Calculated properties

beta-silicon nitride, N vacancy next to Si-site C (V(N)–C(Si)), 3-fold Si-coordinated N site, mean distance 1.73 Å, total magnetic moment 1 μB for q = +2 and 0 μB for q = +1 by hybrid DFT (HSE06) (remark: one charge is never the lowest (negative U); such values missed their lab check) => energy of the effective phonon mode at charge +2, 1D configuration coordinate for the +2/+1 transition 34 meV, structural relaxation energy of the q = +1 state from the atomic positions of the q = +2 state 1.72 eV, dimensionless Huang–Rhys coupling constant S for the defect relaxing in charge state +1 from its charge +2 geometry 34, energy of the effective phonon mode at charge +1, 1D configuration coordinate for the +2/+1 transition 47 meV, full width at half maximum of the emission band at 0 K for electron capture at charge +2 0.67 eV
fragmentation of adsorbed Ni(C2H5)Cl into NiCl and C2H5 adspecies on Al-terminated NiAl(100) by harmonic transition-state theory on r2SCAN+rVV10//rev-vdW-DF2 (remark: the same calculation in rev-vdW-DF2 missed its lab check on barriers) => 200 °C forward rate constant, log10(k/s⁻¹) 7.3, 300 °C forward rate constant, log10(k/s⁻¹) 8.4, 400 °C forward rate constant, log10(k/s⁻¹) 9.1, lg(k_rev/s⁻¹) at 300 °C, site-normalised, unit coverages 7.2
wurtzite AlN in P63mc, Ge on Al's site next to Zr on Al's site, charge +1, spin 1/2, about Cs symmetry, nucleus: Zr with 5 N at 2.04 to 2.71 Å, part of the defect and with the most spin by hybrid DFT (HSE06) (remark: not checked against measurements; this charge is never the stable one) => ⁹¹Zr nuclear quadrupole coupling constant (NQCC) -27.6 MHz, asymmetry parameter η 0.45
(2×1) Si0.5Ge0.5(100) with one hydrogen atom chemisorbed on each atom of the surface dimers, etch step (*Ge)(*Si)(*SiH)GeH + H2O(g) → (*Ge)(*SiH)GeH(OH) + *SiH (H2O breaking the Ge-Si back bond), reacting Ge with initial Ge–H 1.54 Å, Ge–Si 2.40 and 2.46 Å and Ge–Ge 2.44 Å, 2.40 Å bond cleaved, 1.22 nm² supercell by r2SCAN+rVV10 (remark: this method missed its lab check on barriers; one random arrangement of the alloy) => activation energy from the adsorbed state 1.86 eV, relative TS energy (separated reactants = 0) 1.60 eV, reverse activation barrier 1.00 eV, overall E_a (max. rise from any state to a later state) 1.86 eV
decomposition of surface-bound SiH3Cl to surface-bound SiH3 and Cl on Si-terminated NbSi2(10-12) bearing an Cl precoverage of 9.1 per nm², supercell area of 1.53 nm² by optB88-vdW//rev-vdW-DF2 (remark: the same calculation in rev-vdW-DF2 missed its lab check on clean surfaces' barriers; the layer has a lower arrangement that the search missed; the barrier may be too high, as the path starts above the reactants' lowest state; the surface itself rearranges; counts from the reactant's rearranged layer; the top may be too high, as its layer is in a higher form than the reactant's; the search may have missed a lower arrangement of the layer; may include a further rebuilding of the surface; it binds differently on the clean surface) => transition-state energy relative to that on the clean surface, both referenced to the gas phase 2.67 eV
added V atom in a-Si3N4, charge state +2, E_F at midgap, averaged over the lowest-energy site of each cell by r2SCAN+rVV10 on r2SCAN geometries (remark: not checked against measurements; a learned potential made the glass; the guest binds to a flaw of the glass in some cells) => dissolution energy relative to bulk V 0.79 eV, solution energy relative to an isolated V atom -4.13 eV
zircon-type hafnium silicate, Si vacancy (V(Si)), charge +2, spin 2, about Cs symmetry, nucleus: O with 1 O at 1.32 Å and 2 Hf at 2.27 to 2.81 Å, 5.44 Å from the atom with the most spin by hybrid DFT (HSE06) (remark: a lower, rearranged state exists; the state is in doubt) => p-orbital spin population in the atom's PAW sphere 0.401 electrons
amorphous phase of InGaZnO4 (270 K/ps quench), O atom (neighbours Ga at 1.84 Å (which has 4 O), In at 2.10 Å (5 O), In at 2.13 Å (6 O)), undefected host, quenched structure no. 8, broadening width 1 eV, energies corrected to reproduce the experimental peak in ZnO by LAK with a full core hole on r2SCAN geometries (remark: such values missed their lab check; a learned potential made the glass) => O K-edge absorption onset at a cross section of 0.25 Mb 531.67 eV, O K-edge XAS centroid (528–548 eV) 538.49 eV, X-ray absorption peak energy E_p (O K edge, 1st of 2 peaks) 533.4 eV, O K-edge NEXAFS peak energy (2nd peak out of 2) 540.1 eV
amorphous In-Ga mixed oxide with a molar In-to-Ga ratio of 3:1, O atom (bonded to 3 In and 1 Ga; 3.42 Å from the defect) at an O vacancy (charge 0; the missing O was bonded to 4 In; nearest metals In at 1.8 Å, In at 2.0 Å, In at 2.4 Å, In at 2.6 Å and In at 3.3 Å) by HSE06 on r2SCAN geometries (remark: such values missed their lab check; a learned potential made the glass; it may ionize in a larger cell; the sign means little, as η is near 1) => ¹⁷O quadrupolar coupling constant C_Q 1.62 MHz
one gallium atom on free-standing monolayer 1H-WSe2 with oxygen in place of one selenium of the upper face by HSE06+rVV10 on r2SCAN+rVV10 geometries (remark: not checked against measurements) => crossing barrier from the upper face to the lower face, with the landed adatom as initial state 3.80 eV, bottom-to-top penetration barrier (E_b) from the as-landed adsorbed state 3.28 eV
amorphous In-Zn mixed oxide with a molar In-to-Zn ratio of 1:5, Zn atom (bonded to 4 O; 3.53 Å from the defect) at interstitial H (charge -1; as H on metal; nearest metals In at 1.8 Å, Zn at 2.7 Å, In at 2.8 Å, Zn at 2.9 Å and Zn at 2.9 Å) by LAK on r2SCAN geometries (remark: such values missed their lab check; a learned potential made the glass; usually not the lowest form at this charge; includes a lasting rearrangement of the glass) => QCC C_Q for Zn-67 10.9 MHz
bare molybdenum (110) substrate, band of the C-C stretch of CH bonded to two C and Mo (mixed with the bend of CH bonded to two C and Mo; the highest in wavenumber of 3 such; one mode per cell) at the reacting site after the step C5H5* → C5H4* + H* (earlier: Cp is adsorbed alone), 1.1 nm² surface cell by rev-vdW-DF2 (remark: such values missed their lab check in r2SCAN+rVV10; the product may have lower forms) => harmonic frequency 1325 cm-1
α-cristobalite SiO2(101) with 4.9 single silanols per nm², band of the antisymmetric deformation of CH3 bonded to Si (6 modes per cell) at the reacting site before the step O-SiMe3* + MgCp2 → O-Mg(C5H5)* + Si(C5H5)Me3 (earlier: SiMe3(NMe2) binds at O-H and loses NMe2 as HNMe2), 1.6 nm² cell by r2SCAN+rVV10 (remark: such values missed their lab check in r2SCAN+rVV10) => harmonic wavenumber of the lowest mode in the band 1434 cm-1, upper end of the band's harmonic frequency range 1465 cm-1, ω_harm for an E-field along the surface normal 1460 cm-1, harmonic frequency for in-plane polarization 1449 cm-1
reaction Ni(PF3)* → Ni* + PF3* on Ni/Si-terminated NiSi(010) (axes b < a < c) by RPBE//rev-vdW-DF2 (remark: the surface itself rearranges; no saddle, as the path falls straight to the products; the top lies below the separated reactants or products) => barrier along the proposed path, relative to the adsorbed reactant 0.38 eV
InAlP2:Ge (P-4m2, 12.5% of In sites, [Ge] = 1.4×10²¹ cm⁻³), non-SOC calculation, ordered alloy host at its undoped r2SCAN lattice constants, periodic neutral impurity array by TASK on r2SCAN geometries (remark: not checked against measurements) => theoretical centroid of the majority-spin Ge s-derived in-gap level, measured from the valence band maximum 1.93 eV, theoretical lower band edge of the majority-spin Ge s defect band within the gap, above E_V 1.66 eV, theoretical E_top of the majority-spin Ge s gap level − E_VBM 2.08 eV, fractional occupation of the majority-spin Ge s level within the gap 94 %, Ge weight of the majority-spin Ge s gap level 29 %
gaseous Cu(thd), name: (2,2,6,6-tetramethyl-3,5-heptanedionato)copper by binary-encounter-Bethe (BEB) theory on G0W0 levels//ωB97X-D3(BJ) (remark: not checked against measurements) => k_iz (Maxwellian, T_e = 2 eV) 9.2e-16 m³/s, k_iz (Maxwellian, T_e = 3 eV) 7.1e-15 m³/s, k_iz (Maxwellian, T_e = 5 eV) 4.6e-14 m³/s, k_iz (Maxwellian, T_e = 10 eV) 2.4e-13 m³/s
copper in Fm-3m, substitutional Ta-S pair (both on Cu sites), 108-site supercell, pair separation 4.56 Å, lattice-site separation 4.37 Å, 2 common host neighbors by DFT (r2SCAN) (remark: this method missed its lab check on indium's pairs in Cu and Ag; the interaction reaches far, so further shells and periodic images may matter) => E_bind (> 0 attractive, < 0 repulsive) 0.058 eV
zincblende aluminum arsenide, Al-site Sc (Sc(Al)), charge-state-specific ground-state geometry by hybrid DFT (HSE06) (remark: not checked against measurements) => Ω_rel at q = 0 10.9 Å^3, biaxial strain coefficient of the formation energy, (001) plane, tensile strain positive, charge state q = 0 -54 meV/%, strain derivative of the defect formation energy under uniaxial tension along [110], charge state 0 -26 meV/%
CH3CH2I(ads) → C2H5(ads) + I(ads) on MeCp-covered Ru(0001) (1.9 MeCp/nm²), supercell area of 1.59 nm² by optB88-vdW//rev-vdW-DF2 (remark: not checked against measurements) => energy change of the surface reaction, each species adsorbed on its own -1.53 eV
H₁/h-BN monolayer (single adatom) by r2SCAN+rVV10 (remark: this method missed its lab check on barriers) => lowest hopping diffusion barrier 0.000 eV
reaction Si2Cl6* → 2 SiCl3* on Si-terminated PtSi(011) (axes b < a < c) precovered with 15.8 Si per nm², supercell area of 1.58 nm² by harmonic transition-state theory on RPBE//rev-vdW-DF2 (remark: the search may have missed a lower arrangement of the layer; DFT didn't follow the whole path; may be too fast, as any rise to the separated fragments isn't counted) => log10 of the reactive sticking coefficient at 300 °C -20.8
V2AlC in P63/mmc, Ag on C's site by PBEsol on r2SCAN geometries (remark: not checked against measurements) => solution energy of Ag relative to bulk Ag and diamond 7.94 eV
gas-phase dissociative ionization e⁻ + Se(NEt2)(OH) → Se(OH)⁺ + NEt2 + 2 e⁻ by ωB97M-V//ωB97X-D3(BJ) (remark: not checked against measurements) => thermodynamic energy threshold E_thr at 0 K 11.31 eV
iridium in Fm-3m, [001] step on the (110) surface, no reconstruction, monolayer-high by LDA on rescaled PBEsol geometries (remark: the same calculation in r2SCAN+rVV10 missed its lab check; not converged with the slab's thickness or the k-mesh) => isolated-ledge energy per unit length extrapolated from vicinal surfaces with 4.1–14.9 Å wide terraces 79.4 meV/Å
Ge(001)-(2×1) with no spectator adsorbates around the reaction site, reaction BCl2* → BCl* + Cl* (decomposition of an adsorbed fragment; the group's Cl moves to a surface Ge atom that is three or more bonds from its site, and its B atom bonds to a surface Ge atom that is bonded to its site) at neighbouring atoms of two dimers in one row (Ge-BCl2 and Ge-Cl), 2.56 nm² supercell by r2SCAN+rVV10 (remark: other bonds change too) => new Cl-Ge bond length in the product 2.18 Å, new B-Ge bond length in the product 2.00 Å
amorphous In-Ga-Zn oxide (In:Ga:Zn = 2:3:1), O atom (bonded to 1 In and 2 Ga; 3.24 Å from the defect) at interstitial H (charge +1; as a hydroxyl; nearest metals Ga at 2.5 Å, Zn at 2.6 Å, Zn at 2.8 Å, In at 2.9 Å and In at 2.9 Å) by LAK on r2SCAN geometries (remark: such values missed their lab check; a learned potential made the glass) => ¹⁷O quadrupolar coupling constant C_Q 5.47 MHz
H_i near the Si3N4/GaN interface, both polar faces of GaN, 5.0 Å from interface 1 into the amorphous Si3N4 layer, Ga-polar GaN(0001) in contact with a-Si3N4, +1 charge state bonded to 1 N, -1 charge state bonded to 1 Si by HISS (remark: one site in one model; one charge is only metastable; its depth differs with its charge; the same calculation in HSE06 missed its lab check) => (+1/0) charge transition level above the VBM of GaN 5.24 eV
galena (PbS) in Fm-3m, interstitial Au by hybrid DFT (HSE06) (remark: a lower state may be missing; this method missed its lab check) => maximum stable charge state 1 e, lowest stable net charge 0.00 e
wurtzite zinc oxide in P63mc, Zn-site Si next to Zn-site Li (Si(Zn)–Li(Zn)), charge-state-specific ground-state geometry by hybrid DFT (HSE06) (remark: not checked against measurements) => charge-state +1 relaxation volume, Fermi level pinned to the valence band edge -4.5 Å^3, relaxation volume ΔV_rel of the +1 charge state, Fermi energy at the conduction band edge -1.9 Å^3, rate of change of the formation energy with equibiaxial tensile strain in (001), charge +1, Fermi level at the top of the valence band 28 meV/%, strain derivative of the defect formation energy for uniaxial stress along [100] (tensile strain positive), charge state +1, E_F at the VBM, minimum over defect orientations 5 meV/%, strain coefficient of the formation energy (tension positive) for uniaxial loading along [100] with free lateral relaxation, most positive over orientations, charge +1, Fermi level at E_V 13 meV/%
aqueous oxidation of the Ge-Ge bond of GeH-Ge at a corner of a ten-atom cage cut from germanium and capped with H, as on a (111) face (a cluster model of germanium) by HO2⁻, 1 M etchant, +3 explicit H2O, multi-step oxidation by PBE0-D3(BJ)/SMD//B3LYP-D4 (remark: this method missed its lab check; no saddle was found, so a constrained structure stands in for it; in ωB97M-V/SMD it lies below a neighboring minimum, so is no barrier from that side) => free energy of the Ge–O bond-forming transition state TS1 relative to the isolated reactants at 25 °C 100.2 kJ/mol
Ti_Ni substitution at the CSL Σ5 (310)[001] symmetric tilt boundary in CaF2-structured NiSi2, Γ = 1/0.92 atoms/nm² by DFT (r2SCAN) (remark: not checked against measurements; the solute relaxes over 1 Å off that site) => segregation energy from its most stable form, off the lattice sites beside an empty Ni site, in bulk NiSi2 (negative if bound) (most stable site) -2.11 eV
amorphous In-Ga mixed oxide with a molar In-to-Ga ratio of 2:1, Ga atom (neighbours O at 1.83, 1.86 and 1.91 Å; H at 1.53 Å; nearest metal In at 3.01 Å; 1.53 Å from the defect) at an O vacancy holding two H (charge 0; as two H on metals; the missing O was bonded to 2 In and 2 Ga; nearest metals In at 1.9 Å, Ga at 2.1 Å, In at 2.1 Å, Ga at 2.9 Å and Ga at 3.4 Å) by LAK on r2SCAN geometries (remark: such values missed their lab check; a learned potential made the glass; includes a lasting rearrangement of the glass) => C_Q(⁷¹Ga) 23.5 MHz, electric field gradient asymmetry parameter 0.60